{"formula": "C12H9N3O2S", "sg": "P-1", "xc": "r²SCAN+rVV10 shifted to the HSE06 gap", "589 nm refractive index along an indicatrix axis inclined at 25° to a": 1.72, "589 nm index of refraction with vibration direction nearly normal to (001)": 2.01, "RI at 589 nm (vibration direction 42° from b)": 2.12}
{"formula": "Sn2P2S6", "sg": "C2/m", "xc": "r²SCAN+rVV10 shifted to the HSE06 gap", "589 nm index of refraction with vibration direction nearly normal to (001)": 2.63, "refractive index along the b axis at 589 nm": 3.10, "589 nm refractive index along an indicatrix axis inclined at 8° to a": 3.13, "observed": "Sn2P2S6 (Pc): refractive index = 2.8 (single crystal, at 1313 nm)"}
{"formula": "Ag3OsCl2F6", "sg": "C2/m", "xc": "r²SCAN shifted to the HSE06 gap", "nc(589 nm)": 2.02, "refractive index along the b axis at 589 nm": 2.41, "RI (589 nm, ⊥ bc plane)": 2.77}
{"formula": "C7H10N2O2", "sg": "P-1", "xc": "r²SCAN+rVV10 shifted to the HSE06 gap", "n (λ = 589 nm, E at 38° to c)": 1.51, "589 nm refractive index along an indicatrix axis inclined at 25° to a": 1.76, "RI at 589 nm (vibration direction 61° from b)": 1.94}
{"formula": "Sr2CoCmO6", "sg": "P-1", "xc": "r²SCAN+U shifted to the HSE06 gap", "RI at 589 nm (vibration direction 45° from b)": 2.35, "refractive index at 589 nm for light polarized almost perpendicular to the bc plane": 3.16, "n (λ = 589 nm, E at 45° to c)": 4.42}
{"formula": "phosgenite-type Pb2(CO3)Br2", "xc": "r²SCAN shifted to the HSE06 gap", "no(589 nm)": 2.30, "nc(589 nm)": 2.24}
{"formula": "K2Li2TeSe", "sg": "#99", "xc": "r²SCAN+rVV10 shifted to the HSE06 gap", "no(589 nm)": 2.14, "nc(589 nm)": 2.16}
{"formula": "Na2Cr2SiSe6", "sg": "#12", "xc": "r²SCAN shifted to the HSE06 gap", "589 nm index of refraction with vibration direction nearly normal to (001)": 2.74, "refractive index along the b axis at 589 nm": 3.50, "589 nm refractive index along an indicatrix axis inclined at 3° to a": 3.56}
{"formula": "BaS3O9", "sg": "P21", "xc": "r²SCAN shifted to the HSE06 gap", "589 nm index of refraction with vibration direction nearly normal to (001)": 1.58, "589 nm refractive index along an indicatrix axis inclined at 9° to a": 1.62, "refractive index along the b axis at 589 nm": 1.65}
{"formula": "BaSrAuN", "sg": "#63", "xc": "r²SCAN+rVV10 shifted to the HSE06 gap", "a-axis refractive index at 589 nm": 2.31, "refractive index along the b axis at 589 nm": 3.97, "nc(589 nm)": 2.82}
{"formula": "Li2GaAlTe4", "sg": "I-4", "xc": "r²SCAN+rVV10 shifted to the HSE06 gap", "no(589 nm)": 2.71, "nc(589 nm)": 2.75}
{"formula": "Rb2Si2S5", "sg": "C2/c", "xc": "r²SCAN+rVV10 shifted to the HSE06 gap", "589 nm refractive index along an indicatrix axis inclined at 33° to a": 2.03, "refractive index along the b axis at 589 nm": 2.04, "n (λ = 589 nm, E at 50° to c)": 2.05}
{"formula": "Rb2UOS3", "sg": "#71", "xc": "r²SCAN shifted to the HSE06 gap+SOC", "a-axis refractive index at 589 nm": 2.53, "refractive index along the b axis at 589 nm": 2.21, "nc(589 nm)": 2.94}
{"formula": "C12H12AgNO3S", "sg": "#4", "xc": "r²SCAN+rVV10 shifted to the HSE06 gap", "n (λ = 589 nm, E at 40° to c)": 1.65, "refractive index along the b axis at 589 nm": 1.83, "589 nm refractive index along an indicatrix axis inclined at 35° to a": 1.91}
{"formula": "RbCaP3O9", "sg": "P-6c2", "xc": "r²SCAN shifted to the HSE06 gap", "no(589 nm)": 1.52, "nc(589 nm)": 1.55}
{"formula": "Ca2Cr2O7", "sg": "P-1", "xc": "r²SCAN+U shifted to the HSE06 gap", "n (λ = 589 nm, E at 42° to c)": 1.95, "589 nm refractive index along an indicatrix axis inclined at 37° to a": 2.25, "n (λ = 589 nm, E at 56° to c)": 2.25}